Compound; Case; Theory; Remark; Potential energy (relative to the slab at rest and the projectile far away) [eV]
clean Si0.5Ge0.5(100) with the p(2×2) buckled-dimer reconstruction; one impact of a neutral 25 eV Ar atom, incident along the normal, on a line that passes 0.80 Å from Ge at the top and 1.81 Å from Ge 1.5 Å below the top, slab at 0 K, at the moment of the greatest force on the projectile; PBEsol on r2SCAN geometries; "not checked against measurements; one trajectory, not a mean"; 11.09
clean Pt(111); one impact of a neutral 6.8 eV Xe atom, incident at 30° from the normal, on a line that passes 0.39 Å from Pt at the top and 0.99 Å from Pt 2.3 Å below the top, slab at 0 K, at the moment of the greatest force on the projectile; PBEsol on r2SCAN geometries; "not checked against measurements; one trajectory, not a mean"; 3.73
clean W(100); one impact of a neutral 25 eV He atom, incident along the normal, on a line that passes 0.19 Å from W 1.5 Å below the top and 0.21 Å from W 4.7 Å below the top, slab at 0 K, at the moment of the greatest force on the projectile; r2SCAN; "not checked against measurements; one trajectory, not a mean"; 23.40
graphite (0001); one impact of a neutral 5 eV Ar atom, angle to normal: 60°, impact parameters: 1.74 Å and 1.03 Å (two top-layer C atoms), slab temperature: 0 K, time: at max. force on projectile; r2SCAN; "not checked against measurements; one trajectory, not a mean"; 0.94
clean Ru(0001); one impact of a neutral 25 eV F atom, normally incident on a substrate at 0 K, aimed 0.1 Å off the outermost ruthenium atom, along a line 0.10 Å from top-layer ruthenium and 1.48 Å from ruthenium 2.0 Å beneath the top, when the projectile experiences its largest force; PBEsol on r2SCAN geometries; "not checked against measurements; one trajectory, not a mean"; 20.04
F- and NH-containing amorphous Si3N4 after atomic rearrangement; one impact of a neutral 50 eV Ar atom, incident along the normal, on a line that passes 1.77 Å from H 0.7 Å above the top and 1.30 Å from N at the top, slab at 0 K, at the moment of the greatest force on the projectile; r2SCAN+rVV10 on r2SCAN geometries; "not checked against measurements; one trajectory, not a mean; a learned potential made the glass"; 21.76
clean Cu(111); one impact of a neutral 75 eV Ar atom, normally incident on a substrate at 0 K, aimed 0.1 Å off the outermost copper atom, along a line 0.10 Å from top-layer copper and 1.36 Å from copper 2.1 Å beneath the top, when the projectile experiences its largest force; RPBE on r2SCAN geometries; "not checked against measurements; the pseudopotentials make the closest collision's repulsion too high; one trajectory, not a mean"; 47.78
bare monoclinic HfO2(-111); one impact of a neutral 35 eV Ar atom, incident along the normal, aimed at a point 0.1 Å from the highest Hf atom, on a line that passes 1.69 Å from O at the top and 0.10 Å from Hf 0.9 Å below the top, slab at 0 K, at the moment of the greatest force on the projectile; PBEsol on r2SCAN geometries; "not checked against measurements; one trajectory, not a mean"; 27.83
(2×1)-reconstructed silicon (100) surface with one hydrogen atom bonded to each dimer atom; one impact of a neutral 25 eV Ar atom, incident along the normal, on a line that passes 0.35 Å from H 1.4 Å above the top and 0.28 Å from Si at the top, slab at 0 K, at the moment of the greatest force on the projectile; RPBE on r2SCAN geometries; "not checked against measurements; one trajectory, not a mean"; 11.08
bare Mo(110); one impact of a neutral 35 eV Ar atom, incident along the normal, on a line that passes 0.87 Å from Mo at the top and 0.84 Å from Mo 2.1 Å below the top, slab at 0 K, at the moment of the greatest force on the projectile; r2SCAN+rVV10 on r2SCAN geometries; "not checked against measurements; one trajectory, not a mean"; 19.02
rearranged form of amorphous SiO2 with F; one impact of a neutral 25 eV H atom, incident along the normal, aimed at a point 0.1 Å from the highest Si atom, on a line that passes 0.89 Å from F 0.8 Å above the top and 0.10 Å from Si 0.4 Å below the top, slab at 0 K, at the moment of the greatest force on the projectile; RPBE on r2SCAN geometries; "not checked against measurements; one trajectory, not a mean; a learned potential made the glass"; 18.85